Simulation summary

Cs2AuMnBr6 [I4/mmm, No. 139] by r2SCAN+rVV10 -> magnetic moment per atom 0.4 Bohr magnetons per atom
L12 MnPt3(311) [Pm-3m, No. 221], 4.7 Å film by PBEsol -> mean nearest-neighbour distance 2.540 Å, slab thickness d between the centres of the outermost atoms 3.318 Å, minimum distance between any two atoms 2.477 Å
LaCN2F, (110)-cut slab, about 13 Å thick (on the ordered crystal's own axes) by HSE06 -> electron affinity (EA) 1.9 eV
Sb3TeSe [P2/m, No. 10] by SG4 -> volume per atom 28 A^3/atom
MoRh2 [Pnma], (001) surface, 8.2 Å film by r2SCAN -> surface energy per unit area 3.0 J/m2
Ti3Cu4Ge2(10-10) [P-62m, No. 189], 5.3 Å film by PBEsol -> surface energy per unit area 2.2 J/m2
Cd2ZnS2Te(010) [Imm2, No. 44], 8.4 Å film by PET-MAD-S 1.6 (machine-learned potential) -> surface energy per unit area 0.4 J/m2
Cu2HgSiSSe3 [Cm, No. 8] by PBEsol -> B_0 72 GPa
La4AgAl(110) [P4/mmm, No. 123], 10.9 Å film by r2SCAN+rVV10 -> electronic density of states near the Fermi level (within about 0.2 eV) 1.193 states/eV per atom
PtV2Se6 [C2/m, No. 12], freestanding sheet, 1 layer by HISS (remark: doubtful: this k-mesh is coarse for a metal) -> WF 6.3 eV
Ca3MgN [Pm-3m, No. 221], substitutional Bi on the Mg site, 1 in 8 by r2SCAN+rVV10 -> energy of substitution -2.9 eV
HgZnS2 [Pna21, No. 33], substitutional Cl on the S site (site 1 of 2), 1 in 16 by optB88-vdW (remark: doubtful: it includes the strain energy of another functional's geometry) -> energy of substitution 0.3 eV
ScBr3 [R-3] by rVV10 -> volume per atom 30 A^3/atom
Co3Al4 [R3m] by SevenNet-l3i5 (machine-learned potential) (remark: without LO-TO splitting) -> highest-frequency Γ mode without LO–TO splitting 346 cm^-1
TaNb4 [I4/m, No. 87] by HSE06 (remark: doubtful: it includes the strain energy of another functional's geometry) -> formation energy 0.0 eV per atom
MgZn2S2Se [Cm, No. 8] by evGW@r2SCAN -> computed largest energy gap near the Fermi level 3.880 eV, computed electronic gap between occupied and empty levels 3.880 eV
Y6PbGe3Si4 [P1] by r2SCAN -> electronic density of states near the Fermi level (within about 0.4 eV) 0.407 states/eV per atom, alloy formation enthalpy from the C2/m parent compounds Y3Ge2Si2 and Y3Pb2Si2 16.13 meV per atom
HfSn2GeO8 [Immm, No. 71] by TASK -> threshold energy for strong absorption (10 per micrometer) 5.526 eV, optical reflectance for 589 nm light 9.553 %, real part of the complex refractive index at 589 nm 1.895, extinction coefficient κ (λ = 589 nm) 0.000, real part of the complex refractive index at 193 nm 2.229, extinction coefficient κ (λ = 193 nm) 0.383
LaYAl2 [I4/mmm, No. 139] by revTPSS -> electronic density of states near the Fermi level (within about 0.4 eV) 0.451 states/eV per atom
ScTaRuIr [F-43m], Hf substituting for Ta, 1 in 8 by AM05 (remark: doubtful: it includes the strain energy of another functional's geometry) -> energy of substitution -1.1 eV
Rb2NaAlH6 [Fm-3m, No. 225], neutral interstitial H, 40-atom cell, from the pure elements by PBEsol -> ΔE_f 1.8 eV
Co2PdNi5 [R3m] by PBEsol -> magnetic moment per atom 0.8 Bohr magnetons per atom
Cd4ZnSeTe4(010) [Cm, No. 8], 6.7 Å film by HSE06 -> computed minimum vertical band gap 2.309 eV
BaCuSi [P213], neutral Cu-on-Si antisite, 24-atom cell, from the pure elements by PBEsol -> ΔE_f 1.0 eV
Ag2CuSn [Pm] by PBEsol -> formation energy 0.0 eV per atom
Au3SnBi3 [R-3], (10-11) surface, 13.6 Å film by PBEsol -> surface energy per unit area 0.4 J/m2
AuAg4, (10-11) film, about 10 Å thick ({733} on the underlying cubic axes), with Li for the outermost Ag by WC -> WF 3.7 eV
CdZnO2(010) [Pna21, No. 33], 3.4 Å film by HSEsol -> electron affinity (EA) 3.9 eV
InSn3Se4 [P4/mmm], (110) surface, 14.8 Å film by HSE03 -> WF 4.1 eV
Al2Ga3N3As2 [C2, No. 5] by r2SCAN+D3(BJ) (remark: doubtful: it includes the strain energy of another functional's geometry) -> formation energy -0.6 eV per atom
VPd2NiGe2 [P21/m, No. 11] by r2SCAN -> volume per atom 14 A^3/atom
CaF2-type PtAl2, substitutional Ga on the Pt site, 1 in 16 by r2SCAN+rVV10 -> electronic density of states near the Fermi level (within about 0.4 eV) 0.352 states/eV per atom